calcium scandium zirconium nitride (CaSc3Zr2N6) [C2/m] | r²SCAN | L* (CIELAB colour) 53 | color coordinate a* -7 | b* coordinate in CIELAB colour space -10 | chroma C* 12
CsMoO2(PO4) [Fddd] | r²SCAN | average Bader volume of Cs 34.0 Å3 | average Bader volume of Mo 9.0 Å3 | average Bader volume of P 2.8 Å3 | average Bader volume of O 15.4 Å3
rubidium magnesium beryllium selenide (Rb2MgBe2Se4) [C2/m] | r²SCAN | computed energy gap 3.20 eV
TlGeBrF2 [P21/m] | r2SCAN+rVV10 | average partial charge on thallium by Bader partitioning 0.82 e | average partial charge on germanium by Bader partitioning 1.33 e | average partial charge on bromine by Bader partitioning -0.61 e | average partial charge on fluorine by Bader partitioning -0.77 e
Ca-Ag-Zn compound CaAg11Zn [C2/m] | r²SCAN | ρλ along the worst axis 15.2 ×10⁻¹⁶ Ω m²
calcium iridium bismuth nitride (Ca2IrBiN) [P4/mmm] | r²SCAN | imaginary part of the interband dielectric function at 3 eV 6.4 | imaginary part of the interband dielectric function at 5 eV 6.4
Ti-Cr-Co compound TiCr2Co9 [R3m] | r²SCAN | titanium site moment -0.58 μB
yttrium copper germanide (Y2Cu2Ge3) [Cmcm] | r²SCAN | volume-normalised absorption cross-section of a small spherical particle in water over 400–700 nm 12 μm²/μm³ | volume-normalised absorption cross-section of a small spherical particle in water over 700–1350 nm 5.2 μm²/μm³
lanthanum tin germanide (La12SnGe5) [Immm] | r²SCAN | average partial charge on lanthanum by Bader partitioning 0.86 e | average partial charge on tin by Bader partitioning -2.07 e | average partial charge on germanium by Bader partitioning -1.65 e
palladium zirconium telluride (PdZrTe3) [P21/m] | HSE | computed energy gap 0.00 eV
potassium sodium plutonium fluoride (K2NaPuF6) [P21/c] | r²SCAN | formation energy per atom -3.41 eV/atom
RbZnUTe3 [P21/m] | r2SCAN+rVV10 | uranium site moment 2.76 μB